{"compound": "B2PrRu3", "space_group": "P6/mmm", "method": "r2SCAN", "11 component of the elastic stiffness tensor in Voigt notation [GPa]": 376, "12 component of the elastic stiffness tensor in Voigt notation [GPa]": 171, "13 component of the elastic stiffness tensor in Voigt notation [GPa]": 142, "33 component of the elastic stiffness tensor in Voigt notation [GPa]": 383, "44 component of the elastic stiffness tensor in Voigt notation [GPa]": 105}
{"compound": "Ag2BaF6Pd", "space_group": "C2/m", "method": "r2SCAN", "11 component of the elastic stiffness tensor in Voigt notation [GPa]": 82.9, "12 component of the elastic stiffness tensor in Voigt notation [GPa]": 43.3, "13 component of the elastic stiffness tensor in Voigt notation [GPa]": 54.3, "22 component of the elastic stiffness tensor in Voigt notation [GPa]": 97.5, "23 component of the elastic stiffness tensor in Voigt notation [GPa]": 62.2, "33 component of the elastic stiffness tensor in Voigt notation [GPa]": 85.3}
{"compound": "Cu3In2PdZr2", "space_group": "P-4m2", "method": "r2SCAN", "11 component of the elastic stiffness tensor in Voigt notation [GPa]": 222, "12 component of the elastic stiffness tensor in Voigt notation [GPa]": 63.8, "13 component of the elastic stiffness tensor in Voigt notation [GPa]": 119, "33 component of the elastic stiffness tensor in Voigt notation [GPa]": 172, "44 component of the elastic stiffness tensor in Voigt notation [GPa]": 79.7, "66 component of the elastic stiffness tensor in Voigt notation [GPa]": 26.6}
{"compound": "FeBO3 (iron(III) borate)", "space_group": "Pnma", "method": "r2SCAN+U", "11 component of the elastic stiffness tensor in Voigt notation [GPa]": 256, "12 component of the elastic stiffness tensor in Voigt notation [GPa]": 103, "13 component of the elastic stiffness tensor in Voigt notation [GPa]": 134, "22 component of the elastic stiffness tensor in Voigt notation [GPa]": 329, "23 component of the elastic stiffness tensor in Voigt notation [GPa]": 162, "33 component of the elastic stiffness tensor in Voigt notation [GPa]": 308}
{"compound": "Cr2Se6Ta", "space_group": "C2/m", "method": "r2SCAN+rVV10", "11 component of the elastic stiffness tensor in Voigt notation [GPa]": 43.6, "12 component of the elastic stiffness tensor in Voigt notation [GPa]": 21.2, "13 component of the elastic stiffness tensor in Voigt notation [GPa]": 38.4, "22 component of the elastic stiffness tensor in Voigt notation [GPa]": 104, "23 component of the elastic stiffness tensor in Voigt notation [GPa]": 21.2, "33 component of the elastic stiffness tensor in Voigt notation [GPa]": 59.1}
{"compound": "BrCuO2Sr2", "space_group": "R-3m", "method": "r2SCAN", "11 component of the elastic stiffness tensor in Voigt notation [GPa]": 86.3, "12 component of the elastic stiffness tensor in Voigt notation [GPa]": 42.7, "13 component of the elastic stiffness tensor in Voigt notation [GPa]": 33.5, "33 component of the elastic stiffness tensor in Voigt notation [GPa]": 86.2, "44 component of the elastic stiffness tensor in Voigt notation [GPa]": 17.3, "14 component of the elastic stiffness tensor in Voigt notation [GPa]": 5.1}
{"compound": "AsFePd", "space_group": "P21/m", "method": "r2SCAN", "46 component of the elastic stiffness tensor in Voigt notation [GPa]": -2.1}
{"compound": "Zr2MoB6", "space_group": "P6/mmm", "method": "r2SCAN", "11 component of the elastic stiffness tensor in Voigt notation [GPa]": 571, "12 component of the elastic stiffness tensor in Voigt notation [GPa]": 80.5, "13 component of the elastic stiffness tensor in Voigt notation [GPa]": 156, "33 component of the elastic stiffness tensor in Voigt notation [GPa]": 418, "44 component of the elastic stiffness tensor in Voigt notation [GPa]": 216}
{"compound": "Cr2S2Sb", "space_group": "P21/m", "method": "r2SCAN", "46 component of the elastic stiffness tensor in Voigt notation [GPa]": 6.4}
{"compound": "GdLa15O24", "space_group": "C2", "method": "r2SCAN", "11 component of the elastic stiffness tensor in Voigt notation [GPa]": 180, "12 component of the elastic stiffness tensor in Voigt notation [GPa]": 95.9, "13 component of the elastic stiffness tensor in Voigt notation [GPa]": 81.8, "22 component of the elastic stiffness tensor in Voigt notation [GPa]": 165, "23 component of the elastic stiffness tensor in Voigt notation [GPa]": 97.6, "33 component of the elastic stiffness tensor in Voigt notation [GPa]": 183}
{"compound": "CaCuGe2O6", "space_group": "C2/c", "method": "r2SCAN", "remark": "elastically unstable", "44 component of the elastic stiffness tensor in Voigt notation [GPa]": 44.3, "55 component of the elastic stiffness tensor in Voigt notation [GPa]": 41.1, "66 component of the elastic stiffness tensor in Voigt notation [GPa]": -3.2, "15 component of the elastic stiffness tensor in Voigt notation [GPa]": 25.1, "25 component of the elastic stiffness tensor in Voigt notation [GPa]": 2.1, "35 component of the elastic stiffness tensor in Voigt notation [GPa]": 13.9}
{"compound": "HfMg4Pd5", "space_group": "P4/mmm", "method": "r2SCAN", "11 component of the elastic stiffness tensor in Voigt notation [GPa]": 101, "12 component of the elastic stiffness tensor in Voigt notation [GPa]": 75.1, "13 component of the elastic stiffness tensor in Voigt notation [GPa]": 102, "33 component of the elastic stiffness tensor in Voigt notation [GPa]": 133, "44 component of the elastic stiffness tensor in Voigt notation [GPa]": 53.9, "66 component of the elastic stiffness tensor in Voigt notation [GPa]": 61.3}
{"compound": "Ga3N4Sc", "space_group": "Cm", "method": "r2SCAN", "46 component of the elastic stiffness tensor in Voigt notation [GPa]": -4.4}
{"compound": "Ca2RhGa6", "space_group": "C2/m", "method": "r2SCAN", "44 component of the elastic stiffness tensor in Voigt notation [GPa]": 58.7, "55 component of the elastic stiffness tensor in Voigt notation [GPa]": 45.7, "66 component of the elastic stiffness tensor in Voigt notation [GPa]": 44.0, "15 component of the elastic stiffness tensor in Voigt notation [GPa]": -1.5, "25 component of the elastic stiffness tensor in Voigt notation [GPa]": 7.4, "35 component of the elastic stiffness tensor in Voigt notation [GPa]": 5.8}
{"compound": "As4CaHfY2", "space_group": "P2/m", "method": "r2SCAN", "46 component of the elastic stiffness tensor in Voigt notation [GPa]": 17.6}
{"compound": "Ca2InRh", "space_group": "Cm", "method": "r2SCAN+rVV10", "46 component of the elastic stiffness tensor in Voigt notation [GPa]": 10.6}